First-principles data

Crystal & Space group & System & Method & Remark & Result & experiment \\
\hline
wurtzite-derived MnGeN₂ & - & point defect Al_{Ge}, 1 out of 8 & DFT (r2SCAN) & - & unit cell dimension a 5.471 Å; lattice parameter b 6.615 Å; c-axis lattice parameter 5.182 Å; average bond length at the dopant site (4 nearest neighbors) 1.877 Å; ΔV_atom/V_atom -0.967 % & - \\
m-LaVO₄ & - & point defect Ti_{La}, 1 out of 4 & PBEsol+SOC & - & total spin magnetic moment of the cell 0.990 μ_B; highest spin moment of any atom 0.396 μ_B; largest absolute orbital contribution to an atom's magnetic moment 0.013 μ_B & - \\
Zr₆FeBi₂ & P31m & point defect Zr_{Bi}⁰, relative to the pure elements, supercell of 27 atoms & hybrid DFT (HSE06) & doubtful: it includes the strain energy of another functional's geometry & defect formation enthalpy ΔH_f 2.37 eV & - \\
hexagonal Gd₂O₃ & P3̄m1 & - & PBEsol+U & - & calculated width of the largest electronic gap close to E_F 3.745 eV; calculated energy of the lowest unoccupied state relative to the highest occupied state 3.745 eV & Gd2O3 (Ia-3): band gap 5.3 eV (approximate) \\
W₃Mo & P4/mmm & point defect Cᵢ⁰, periodic cell with 32 atoms & r2SCAN+D3(BJ)-ATM & - & DOS near E_F (about ±0.4 eV) 0.507 states/eV per atom & - \\
ScZrTaO₆ (100) & P4₂nm & thickness t = 4.8 Å & r2SCAN+D3(BJ) & - & electron affinity 3.58 eV & - \\
W₂Mo & - & film with its surfaces parallel to the (101) planes, ~12 Å slab cut parallel to {310} of the cubic parent structure, with Ta occupying the outermost W sites & MGGAC & - & calculated energy gap 0.00 eV & - \\
GeSi₃C & R3̄m & - & PET-OMat-S (machine-learned potential) & - & volume 17.4 Å³/atom & - \\
Pd₈AuZn₂ & C2/m & - & DFT (PBEsol) & - & DOS near E_F (about ±0.4 eV) 0.844 states/eV per atom; arithmetic mean of the Voigt and Reuss shear moduli 54.88 GPa; Young's modulus (Voigt–Reuss–Hill average) 149.9 GPa; ν_VRH 0.366; v_L (polycrystal) 4.598 km/s; shear sound speed (polycrystalline) 2.114 km/s & - \\
YTaN2 & R-3m & (10-10) surface, 5.6 Å film & DFT (PBEsol) & - & calculated energy gap 0.00 eV & - \\
InGaS₂ & P2₁/m & - & PET-OMat-S (machine-learned potential) & - & enthalpy of formation -0.51 eV/atom & - \\
GeBi₄STe₆ & P3̄m1 & - & hybrid DFT (HSE06) & - & calculated width of the largest electronic gap close to E_F 0.779 eV; calculated energy of the lowest unoccupied state relative to the highest occupied state 0.779 eV & - \\
WMo & Amm2 & - & AM05 & - & DOS near E_F (about ±0.2 eV) 0.543 states/eV per atom & - \\
Sc₇CBr₁₂ & R3 & point defect Bi_{Sc} (6-fold site), x_Bi = 14.3% & DFT-LDA & doubtful: a missing or small moment may come from starting with too little spin, or none & DOS near E_F (about ±0.4 eV) 0.385 states/eV per atom & - \\
Rb₄CdP₂ & R3̄m & - & DFT (PBEsol) & - & c33 36.84 GPa; c44 5.04 GPa; ν_VRH 0.297; v_L (polycrystal) 2.856 km/s; shear sound speed (polycrystalline) 1.534 km/s; elastic-constant Debye temperature T_D 150.2 K & - \\
Ag₅Cu₂ & C2/m & - & PET-OMAD-S (machine-learned potential) & - & enthalpy of formation 0.05 eV/atom & - \\